Mg3CuO4 in Pm-3m; r2SCAN meta-GGA; density of states within about 0.4 eV of the Fermi energy 0.166 states/eV per atom
WMoN2 in P3m1; PW91; density of states within about 0.4 eV of the Fermi energy 0.374 states/eV per atom